Crystal	Symmetry	System	Method	E_form [eV]
Mo1 Nb1 Se4	#187	neutral Nbᵢ, vs. pure elements, 24 atoms/cell	PBE+D3(BJ)	0.79
Au2ClBr	I41md	neutral Au-on-Cl antisite, under -2.4% of biaxial strain in the (001) plane, 32-atom cell, from the pure elements	PET-OMat-S (machine-learned potential)	2.04
nickel thiogallate	-	neutral Va_Ga in a sheet, vs. pure elements, 28 atoms/cell	MACE-MPA-0 (machine-learned potential)	2.36
MgCuO2	I41/amd	neutral Cu vacancy, 32-atom cell, from the pure elements	PET-MAD-S 1.6 (machine-learned potential)	1.11